Simulation summary

- Hf6PtAl2 (space group P-62m), (11-21) surface: RPBE DFT (RPBE) adsorption energy for H* -1.038 eV